Calculated properties

Formula & Space group & System & Theory & Remark & Result \\
\hline
AlSb & Cmcm & +3% uniaxial strain along [010] & revPBE & doubtful & elastic strain energy 0.108 meV/atom \\
FeSe & P4/nmm & - & rev-vdW-DF2 & doubtful & N(E) within ~0.2 eV of E$_{F}$ 0.753 states/eV per atom; Fermi velocity averaged over the Fermi surface 2.446 10⁵ m/s \\